Compound; Space group; Case; Theory; Remark; Result
monoclinic Ba₃Cd₂As₄; C2/m; r2SCAN-optimized geometry with lattice parameters b < c < a; r2SCAN with spin–orbit coupling + Boltzmann transport with a constant mean free path; "the same calculation in r2SCAN missed its lab check; without dispersion, so weakly bound layers or chains may lie too far apart; its Fermi surface is small, so slight doping could change this greatly; it has a gap, or nearly one, in some functional, so may be no metal; a component's sign depends on the scattering that is assumed; so anisotropic that a polycrystal's value can lie far from the mean"; ordinary weak-field Hall coefficient at 295 K (negative if electron-like) (averaged over directions) 100 ×10⁻¹⁰ m³/C
single V atom on freestanding graphene with an alternating N/O-substituted divacancy of 4 rim atoms; -; at the relaxed adatom position; r2SCAN+rVV10; -; "Bader charge of V 1.36 e; Hirshfeld moment of V 2.76 μB; net spin moment 3 μB; shortest V-N distance 1.97 Å; shortest V-O distance 2.01 Å"
dissociative electron attachment to gas-phase CF₃CF=CHF giving F⁻ + CF₃CFCH; -; parent molecule: (Z)-1,2,3,3,3-pentafluoropropene; ωB97M-V//ωB97X-D3(BJ); not checked against measurements; thermochemical threshold energy at 0 K 1.94 eV
CH₂CNC/Co(0001) adsorption system; -; -; r2SCAN+rVV10//rev-vdW-DF2; the same calculation in rev-vdW-DF2 missed its lab check; formation energy (against CH4(g), NH3(g) and H2(g)) 5.65 eV
amorphous mixed oxide of indium, gallium and zinc in the atomic proportions 3:1:2; -; "O atom (bonded to 3 In; 3.81 Å from the defect) at an O vacancy (charge 0; the missing O was bonded to 3 In; nearest metals In at 1.8 Å, In at 1.8 Å, In at 2.1 Å, Ga at 3.6 Å and Zn at 3.7 Å)"; r2SCAN meta-GGA; "not checked against measurements; a learned potential made the glass; with the core hole its sign may differ"; "initial-state O 1s binding-energy shift (relative to its element's mean in the defect-free film) -0.42 eV; initial-state O 1s binding-energy shift (relative to the same atom without the defect) 0.02 eV"
non-crystalline Ga₂O₃; -; O atom (bonded to 3 Ga at 1.89 to 1.94 Å), quenched, defect-free, sample ID 2; HSE06 on r2SCAN geometries; "such values missed their lab check; a learned potential made the glass"; quadrupole coupling C_Q of ¹⁷O 5.94 MHz
gaseous CrS2⁻; -; quartet, anion of: chromium disulfide; ωB97X-D3(BJ); -; "Hirshfeld charge on the Cr atom 0.23 e; Hirshfeld charge on each S atom -0.61 e; Hirshfeld spin population on the Cr atom 3.55; Hirshfeld spin population on each S atom -0.27"
non-crystalline InGaZnO₄; -; "O atom (neighbours Ga at 1.86 Å (which has 4 O), Ga at 1.88 Å (4 O), In at 2.20 Å (5 O); 2.41 Å from the defect) at an O vacancy (charge +2; the missing O was bonded to 2 Ga and 1 Zn; nearest metals Ga at 1.6 Å, Zn at 1.9 Å, Zn at 2.5 Å, Ga at 2.8 Å and Zn at 3.1 Å), broadened by 1 eV, energy scale aligned to the experimental peak of ZnO"; r2SCAN with a full core hole; "not checked against measurements; a learned potential made the glass; includes a lasting rearrangement of the glass"; "peak cross-section of the O K-edge absorption (1st of 4 peaks) 0.99 Mb; peak cross-section of the O K-edge absorption (2nd of 4 peaks) 1.02 Mb; peak cross-section of the O K-edge absorption (3rd of 4 peaks) 0.43 Mb; peak cross-section of the O K-edge absorption (4th of 4 peaks) 0.41 Mb"
vapor-phase conversion of WOF₄ and AlCl₃ into WOClF₃ and AlCl₂F by exchange of ligands; -; -; ωB97X-D3(BJ); -; "reaction entropy at 298 K and 1 bar 20.0 J/(mol K); zero-point contribution to the reaction enthalpy -0.1 kJ/mol"
CdF2(111); -; reaction Cd(CH3COO)* + F* → Cd vacancy + CdF(CH3COO)(g) at a top Cd atom (originally bonded to 7 F), 1.50 nm² cell; rev-vdW-DF2//r2SCAN+rVV10; not checked against measurements; desorption energy of the etch product 3.73 eV
splitting of Ru(PF₃)₄* into co-products Ru(PF₃)₃* and PF₃* on the (0001) face of ruthenium; -; -; harmonic transition-state theory on r2SCAN+rVV10//rev-vdW-DF2; "the same calculation in rev-vdW-DF2 missed its lab check on barriers; the saddle has no imaginary mode on a rigid slab"; "log10 of the forward rate constant in s⁻¹ (200 °C) 12.0; log10 of the forward rate constant in s⁻¹ (300 °C) 12.1; log10 of the forward rate constant in s⁻¹ (400 °C) 12.1; log10 of the backward rate constant in s⁻¹ (300 °C, per site at unit coverages) 0.4"
P21/c ZrO₂ with 12.5% of the cations replaced by Al and 12.5% by Nb; -; cell and ions relaxed to zero stress, single Zr₂₄Al₄Nb₄O₆₄ SQS cell; r2SCAN+rVV10; not checked against measurements; energy relative to the polar Pca21 phase -40.3 meV per formula unit
OH-terminated amorphous SiO₂ (4.1 OH nm⁻²); -; "tris(acetylacetonato)iridium adsorbed on a full inhibitor layer of (dimethylamino)trimethylsilane (bound by SiMe3(NMe2) + H* → SiC3H9* + C2H7N; 2.8 per nm²), cell footprint 1.45 nm²"; r2SCAN+rVV10; "crowded by its periodic images; one patch of a glass that a learned potential made; the slab has a lower form"; "shortest distance from the molecule's O to an inhibitor's H 2.37 Å; height of the precursor's Ir above the undisturbed layer's top heavy atom 2.5 Å; net Bader charge of the adsorbed molecule 0.01 e"
zinc-blende SiGe; -; point defect Geᵢ, atomically ordered alloy, global-minimum geometry for each charge state q; DD-r2SCAN; not checked against measurements; isotropic principal value of the elastic dipole (positive if it expands the crystal) (charge +2, Fermi level at the valence band top) 10.7 eV
gas-phase reaction BH2(NEt2) → BH3 + EtN=CHMe; -; -; transition-state theory on ωB97M-V//PBE0-D3(BJ); "not checked against measurements; the saddle lies below the separated products"; "log10 of the high-pressure rate constant in s⁻¹ (200 °C) -9.7; log10 of the high-pressure rate constant in s⁻¹ (300 °C) -5.6; log10 of the high-pressure rate constant in s⁻¹ (400 °C) -2.7"
amorphous SiBCN with 8% H (modelled as Si28B24N54C8H10); -; reaction Si-N + HF → Si-F + H-N of one molecule with one Si-N bond, at one 1.78 Å bond picked as typical, with the attacked Si bonded to 4 N, and the leaving N to 3 Si at angles of 111° and 122° to the bond, with the molecule beside it, before it reacts; r2SCAN+rVV10; the glass is a bond-switching model; "Bader charge of the attacked Si 3.07 e; Bader charge of the leaving N -2.32 e; Bader charge of the molecule's F -0.80 e; Bader charge of the transferred H 0.67 e"
amorphous mixed oxide of indium, gallium and zinc in the atomic proportions 1:2:1; -; "H atom (neighbours Ga at 1.55 Å (which has 3 O); nearest O at 2.51 and 2.59 Å) at an O vacancy holding one H (charge -1; as H on metal; the missing O was bonded to 3 Ga; nearest metals In at 1.6 Å, Zn at 1.7 Å, In at 2.6 Å, Ga at 2.7 Å and Zn at 3.9 Å)"; r2SCAN meta-GGA; "such values missed their lab check, which had only other elements; a learned potential made the glass; metals trap two of the electrons, and in HSE06 such forms are almost never as stable as charge +1"; "quadrupole coupling C_Q of ²H 0.080 MHz; field-gradient asymmetry η 0.02"
formation of [BiCl(H₂O)₇]²⁺ from [Bi(H₂O)₈]³⁺ and Cl⁻ in aqueous solution with release of H₂O; -; -; r2SCAN-D4/SMD//B3LYP-D4 with 12 explicit outer waters; "the same calculation in ωB97M-V/SMD missed its lab check; the method's mean absolute error on like measurements is 1.9 log units"; log10 of the binding constant at 25 °C 0.5
isolated system of one neutral phosphorus atom and one neutral gold atom; -; lowest state found, classical two-body scattering using the repulsive portion of V(R), COM collision energy; scalar-relativistic Hartree-Fock; not checked against measurements; "momentum-transfer cross section (at 100 eV) 4.08 Å²; momentum-transfer cross section (at 300 eV) 2.58 Å²; momentum-transfer cross section (at 1000 eV) 1.38 Å²; momentum-transfer cross section (at 3000 eV) 0.697 Å²"
silicon (Si); -; point defect Taᵢ, charge +2, spin 3/2, about Td symmetry, nucleus: Si with 4 Si at 2.35 to 2.44 Å and 1 Ta at 2.79 Å, 2.79 Å from the atom with the most spin, mean of 6 alike; HSE06 hybrid DFT; "sensitive to the k-mesh; the isotropic part lacks core polarization"; "isotropic ²⁹Si hyperfine coupling a -1.75 MHz; axial ²⁹Si hyperfine coupling b (A∥ = a + 2b) -4.89 MHz"
MnP-type zirconium monotelluride; Pnma; r2SCAN-optimized geometry with lattice parameters b < c < a; HSE06 + Boltzmann transport with a constant mean free path; the same calculation in r2SCAN missed its lab check; "ordinary weak-field Hall coefficient at 295 K (negative if electron-like) (field along a) -23.8 ×10⁻¹⁰ m³/C; ordinary weak-field Hall coefficient at 295 K (negative if electron-like) (field along b) 14.7 ×10⁻¹⁰ m³/C; ordinary weak-field Hall coefficient at 295 K (negative if electron-like) (field along c) -30.3 ×10⁻¹⁰ m³/C; ordinary weak-field Hall coefficient at 295 K (negative if electron-like) (averaged over directions) -13.1 ×10⁻¹⁰ m³/C"
H interstitial close to the Si(110)/SiO₂ interface; -; d = 5.2 Å from interface 2 into a-SiO₂, bonding: 1 O (q = +1), 1 Si (q = -1); HISS; "one site in one model; a metastable level in HSE06; a lower state of another sort isn't counted; its depth differs with its charge; the same calculation in HSE06 missed its lab check"; transition level above valence band of Si (0/-1) 0.97 eV
monoclinic hafnium oxide; P2₁/c; Si_Hf–V_O complex, ground-state configuration in each charge state; HSE06 hybrid DFT; not checked against measurements; "change in formation energy at a hydrostatic volume change of -1.5% (charge 0) 40 meV; change in formation energy at a hydrostatic volume change of +1.5% (charge 0) -49 meV; change in formation energy at -2% biaxial strain in the (001) plane (charge 0) -175 meV; change in formation energy at +2% biaxial strain in the (001) plane (charge 0) -74 meV; change in formation energy at -1% strain under uniaxial stress along [100] (charge 0) -15 meV; change in formation energy at +1% strain under uniaxial stress along [100] (charge 0) 11 meV"
gas-phase negative ion formation via e⁻ + IrFCl₂ → IrFCl + Cl⁻; -; -; PBE0-D3(BJ)//ωB97X-D3(BJ); not checked against measurements; thermochemical threshold energy at 0 K -0.89 eV